DFT results

N on O's site with added F near the interface of amorphous HfO2 on amorphous In2O3 (0.6 Å into the amorphous In2O3 from interface 1) was studied in HSE06 hybrid DFT (remark: one site in one model; includes a wider rearrangement of the stack; an unsure charge correction; the defect moves or rebonds away from this site; its depth differs with its charge; not checked against measurements), where its binding energy (positive if bound) relative to interstitial F 5.8 Å into the amorphous In2O3, Fermi level at the VBM of amorphous In2O3 equals 0.89 eV, its energy to release F to an interstitial site 5.8 Å into amorphous In2O3, Fermi level at mid-gap of amorphous In2O3 equals 0.89 eV and its F binding energy relative to interstitial F 5.8 Å into a-In2O3, positive if bound, E_F at the CBM of a-In2O3 equals 0.89 eV.